Crystal	Space group	Case	Method	Remark	Work function [eV]
Fe5C2 (iron carbide)	C2/c	(001) slab, 7.3-Å-thick slab	DFT-r2SCAN	doubtful	4.28
SrCa2Al intermetallic	P4mm	(110) slab, 8.2-Å-thick slab	r2SCAN+rVV10	-	2.97